Simulation summary

PbAc3Ga5O14 (P321), at 600 K; r2SCAN meta-GGA; lattice thermal conductivity (a): 0.93 W/(m K); lattice thermal conductivity (b): 0.93 W/(m K); lattice thermal conductivity (c): 1.2 W/(m K)
Ti3Se (Cmcm); r2SCAN meta-GGA; phonon-limited resistivity at 300 K: 87.0 μΩ cm
KInBr3 (P-3); r2SCAN+rVV10; highest phonon frequency: 243 cm-1; mean phonon frequency: 98 cm-1; Debye temperature of the mean phonon frequency: 188 K; widest phonon gap: 27 cm-1; zero point energy: 18.3 meV/atom; isochoric specific heat at 298 K: 0.309 J/(g K)
ordered Hf0.5Zr0.5RhSb (R3m), at 600 K; r2SCAN meta-GGA; lattice thermal conductivity within one 100 nm grain (a): 4.9 W/(m K); lattice thermal conductivity within one 100 nm grain (b): 4.9 W/(m K); lattice thermal conductivity within one 100 nm grain (c): 4.4 W/(m K)
Y2Ti3O9 (Pnma); r2SCAN meta-GGA (remark: has imaginary modes; without LO-TO splitting); top optical phonon: 833 cm-1
AgCd2InSe4 (I-42m); HSE06 + SOC; undoped Seebeck coefficient (600 K): -719 μV/K; undoped Seebeck coefficient (900 K): -476 μV/K
ordered Mg0.5Cd0.5Te (Cm); r2SCAN and r2SCAN+rVV10; refractive indices for light polarised (at θ = 55° from z and φ = 0° from x): 2.450; refractive indices for light polarised (at θ = 35° from z and φ = 180° from x): 2.454; refractive indices for light polarised (along b): 2.468
Sr2SnO(PO4)2 (C2/c), at 600 K; r2SCAN meta-GGA; cubic forces at classical thermal displacements percent of harmonic: 19; four phonon percent of heat carrying phonons scattering: 28; tunnelling percent of conductivity: 49
CuAl2Cr3Se8 (R3m); r2SCAN meta-GGA; highest phonon frequency: 374 cm-1; highest longitudinal phonon frequency at gamma: 370 cm-1; mean phonon frequency: 189 cm-1; Debye temperature of the mean phonon frequency: 363 K; widest phonon gap: 13 cm-1; zero point energy: 35.2 meV/atom
Ba5Cd2Sb4O2 (C2/m); HSE06 + SOC; undoped Seebeck coefficient (best conducting, 300 K): -62 μV/K; undoped Seebeck coefficient (best conducting, 600 K): -123 μV/K; undoped Seebeck coefficient (best conducting, 900 K): -132 μV/K; undoped Seebeck coefficient (second, 300 K): 306 μV/K; undoped Seebeck coefficient (second, 600 K): -336 μV/K; undoped Seebeck coefficient (second, 900 K): -257 μV/K
Sr2YAlS5 (Cmc2_1); r2SCAN meta-GGA; rms displacement along one axis at 0 K (Sr): 0.046 Å; rms displacement along one axis at 0 K (Y): 0.040 Å; rms displacement along one axis at 0 K (Al): 0.052 Å; rms displacement along one axis at 0 K (S): 0.053 Å
CuCo2S4 (Fd-3m); r2SCAN meta-GGA; superconducting temperature at other mu star (0.10): 3.4 K; superconducting temperature at other mu star (0.16): 1.1 K
ordered BeSiAs1.5P0.5 (C2), conduction electrons; HSE06 + SOC; Seebeck coefficient at 900 K (doping 1e+18 per cm³): -626 μV/K; Seebeck coefficient at 900 K (doping 1e+19 per cm³): -430 μV/K; Seebeck coefficient at 900 K (doping 1e+20 per cm³): -243 μV/K; Seebeck coefficient at 900 K (doping 1e+21 per cm³): -102 μV/K
Rb3Li2GaMo4O16 (I-42d); r2SCAN meta-GGA; rms displacement along one axis at 298 K (Rb): 0.175 Å; rms displacement along one axis at 298 K (Li): 0.149 Å; rms displacement along one axis at 298 K (Ga): 0.133 Å; rms displacement along one axis at 298 K (Mo): 0.137 Å; rms displacement along one axis at 298 K (O): 0.168 Å
TaSiAs (P4/nmm), conduction electrons; r2SCAN + SOC (remark: The undoped crystal's own electrons and holes change the coefficient by 10 μV/K or more up to 10²¹ per cm³ at 300 K, up to 10²¹ at 600 K and up to 10²¹ at 900 K, and the second set's often at heavier doping and lower temperature too. Those values, of which some even have their sign reversed, hang on the overlap, and on giving electrons and holes the same relaxation time. r2SCAN can close a real gap. HSE06 gives these bands no gap); Seebeck coefficient at 900 K (doping 1e+18 per cm³): 0 μV/K; Seebeck coefficient at 900 K (doping 1e+19 per cm³): 0 μV/K; Seebeck coefficient at 900 K (doping 1e+20 per cm³): -2 μV/K; Seebeck coefficient at 900 K (doping 1e+21 per cm³): -13 μV/K
TmCrO3 (Pnma), at 300 K; r2SCAN+U; frequency below which heat is carried (50%): 63 cm-1; frequency below which heat is carried (90%): 255 cm-1
Ag2PdO2 (Immm); r2SCAN meta-GGA; static permittivity: 22.7
Y4Te2SeS4 (C2/m), at 300 K; r2SCAN+rVV10; lattice thermal conductivity: 3.0 W/(m K); isotopically pure lattice thermal conductivity: 3.0 W/(m K); lattice thermal conductivity in 100 nm grains: 2.1 W/(m K); lattice thermal diffusivity: 2.0 mm²/s; isochoric heat capacity: 1.46 MJ/(m³ K); heat capacity weighted anharmonic linewidth percent of frequency: 1.7
SrCu2F8 (I422); r2SCAN + SOC (remark: The holes are so heavy that they may hop rather than move in bands, which the calculation assumes); undoped Seebeck coefficient (a, 900 K): 285 μV/K; undoped Seebeck coefficient (c, 900 K): -944 μV/K
Sr2Bi2O2Te3 (C2/m); HSE06 + SOC; undoped Seebeck coefficient with scattering by density of states (600 K): 600 μV/K; undoped Seebeck coefficient with scattering by density of states (900 K): 417 μV/K
Na2CeCrF8 (P-1); r2SCAN+U (remark: has imaginary modes); most imaginary phonon frequency: -18 cm-1; highest phonon frequency: 611 cm-1; highest longitudinal phonon frequency at gamma: 611 cm-1
CaZn2P2 (P-3m1), holes; r2SCAN + SOC (remark: The undoped crystal's own electrons and holes change the coefficient by 10 μV/K or more up to 10¹⁸ per cm³ at 900 K, and the second set's often at heavier doping and lower temperature too. Those values hang on the gap, and on giving electrons and holes the same relaxation time. r2SCAN usually makes a gap too narrow. HSE06 gives these bands a gap of 1.51 eV); Seebeck coefficient at 300 K (doping 1e+18 per cm³): 445 μV/K; Seebeck coefficient at 300 K (doping 1e+19 per cm³): 256 μV/K; Seebeck coefficient at 300 K (doping 1e+20 per cm³): 108 μV/K; Seebeck coefficient at 300 K (doping 1e+21 per cm³): 32 μV/K
ScSnMoO6 (P4_2nm); r2SCAN+U; sizes of spin moments (with spin-orbit coupling, Mo): 0.55 μB
IrSe2F (R3m); r2SCAN+rVV10; mean phonon frequency (Ir): 155 cm-1; mean phonon frequency (Se): 209 cm-1; mean phonon frequency (F): 235 cm-1
InAl2N3 (Cc); r2SCAN meta-GGA; highest mode slope: 5.5 cm-1/GPa; highest mode Gruneisen parameter: 1.38; least Gruneisen parameter of modes from 50 cm-1: -0.2; bulk modulus: 184 GPa
K2Sm2IrO7 (R-3c); r2SCAN meta-GGA; rms displacement at 298 K (O, c): 0.091 Å; rms displacement at 298 K (O, perpendicular to c): 0.101 Å
NaZnP (P4/nmm), holes; r2SCAN + SOC (remark: The undoped crystal's own electrons and holes change the coefficient by 10 μV/K or more up to 10¹⁸ per cm³ at 900 K, and the second set's often at heavier doping and lower temperature too. Those values hang on the gap, and on giving electrons and holes the same relaxation time. r2SCAN usually makes a gap too narrow. HSE06 gives these bands a gap of 1.75 eV); Seebeck coefficient at 900 K (doping 1e+18 per cm³): 714 μV/K; Seebeck coefficient at 900 K (doping 1e+19 per cm³): 528 μV/K; Seebeck coefficient at 900 K (doping 1e+20 per cm³): 331 μV/K; Seebeck coefficient at 900 K (doping 1e+21 per cm³): 143 μV/K
MgNi4O8 (R-3m), at 600 K; r2SCAN+U; frequency below which heat is carried in 100 nm grains (50%): 143 cm-1; frequency below which heat is carried in 100 nm grains (90%): 337 cm-1
kyanite (Al2SiO5); r2SCAN meta-GGA; strongest infrared line: 938 cm-1; strongest infrared line's intensity: 556 km/mol; total infrared intensity: 6524 km/mol; highest polar longitudinal frequency: 1095 cm-1
Ag2MgP2S6 (C2/c); r2SCAN+rVV10; rms displacement along one axis at 298 K (Ag): 0.199 Å; rms displacement along one axis at 298 K (Mg): 0.118 Å; rms displacement along one axis at 298 K (P): 0.096 Å; rms displacement along one axis at 298 K (S): 0.111 Å
KNd2NbO6 (C2/m); r2SCAN meta-GGA; isochoric specific heat at 298 K: 0.388 J/(g K)
KLiN2H4S2O6 (P21); r2SCAN meta-GGA; elastic constant (C44): 15.8 GPa; elastic constant (C55): 14.3 GPa; elastic constant (C66): 14.7 GPa; elastic constant (C15): 1.5 GPa; elastic constant (C25): 1.0 GPa; elastic constant (C35): 0.0 GPa